First-principles data

Li3VTe4 (space group P-43m) / LAK / electron effective mass m*: 1.93 m_e
Cd5S3Te2 (space group I-4m2) / LAK / electron effective mass m*: 0.13 m_e
RbAgSi2 (space group P4/mmm) / PBEsol / electron effective mass m*: 0.54 m_e
CsNO2 (space group Cm) / r²SCAN (remark: doubtful) / electron effective mass m*: 5.76 m_e
SnZnS2 (space group R3m) / MGGAC (remark: doubtful) / electron effective mass m*: 0.75 m_e
Mg5S3Se2 (space group Cm) / PBEsol / electron effective mass m*: 0.22 m_e
Cu2ZnAl2Se5 (space group Cm) / r2SCAN+SOC / electron effective mass m*: 0.15 m_e
Co3NiF4Br4 (space group Cm) / r²SCAN (remark: doubtful) / electron effective mass m*: 8.69 m_e
Li4BaAs2 (space group R-3m) / r²SCAN / electron effective mass m*: 0.44 m_e
SrCaSn2Te3S (space group Pm) / vdW-DF2 / electron effective mass m*: 0.29 m_e
Pb2ZnO2Cl2 (space group C2/m) / LDA+U / electron effective mass m*: 0.43 m_e
NaAg2AlF6 (space group Fm-3m) / PBEsol / electron effective mass m*: 0.46 m_e
CsRhS2 (space group R-3m) / TASK / electron effective mass m*: 0.49 m_e
Mg2GeO4 (space group Fddd) / WC / electron effective mass m*: 0.33 m_e
Cd4HgTe5 (space group I-4) / PBEsol / electron effective mass m*: 0.03 m_e
Na3Ag3Sb2 (space group R-3m) / LDA (remark: doubtful: the gap is so narrow that the bands may be inverted) / electron effective mass m*: 0.14 m_e
Bi2InO4F (space group C2/m) / r²SCAN / electron effective mass m*: 0.49 m_e
ScInAl2N4 (space group P-4m2) / SCAN / electron effective mass m*: 0.29 m_e
BeHgZn2S4 (space group R3m) / PBEsol / electron effective mass m*: 0.17 m_e
YScIn2N4 (space group I-4m2) / PBEsol / electron effective mass m*: 0.19 m_e
Al5BiAs2Se3 (space group Pmm2) / PBEsol (remark: doubtful) / electron effective mass m*: 0.12 m_e
CaMgSi (space group F-43m) / r²SCAN / electron effective mass m*: 0.37 m_e
Ba2Bi2O2Se3 (space group C2/m) / r²SCAN (remark: doubtful) / electron effective mass m*: 0.38 m_e
AlPSiSe (space group P3m1) / LDA (remark: doubtful) / electron effective mass m*: 0.33 m_e
MnSbO2I (space group P2_1/m) / HSE06 (remark: not the ground state; doubtful) / electron effective mass m*: 0.86 m_e
Cs2Li2MgZnS4 (space group C222) / r²SCAN (remark: doubtful) / electron effective mass m*: 0.31 m_e
PbZn2HgS4 (space group I-42m) / PBEsol / electron effective mass m*: 0.80 m_e
LiAgTeBr6 (space group R3) / r2SCAN+D3(BJ) (remark: doubtful) / electron effective mass m*: 2.97 m_e
PbCd5Te6 (space group R3) / PBEsol / electron effective mass m*: 0.12 m_e
MgZn4S3Te2 (space group R3m) / PBEsol (remark: doubtful: the gap is so narrow that the bands may be inverted) / electron effective mass m*: 0.13 m_e
ScIn2Ga2N5 (space group Imm2) / LDA / electron effective mass m*: 0.16 m_e
BeSiAs2 (space group Pna2_1) / PBEsol / electron effective mass m*: 0.33 m_e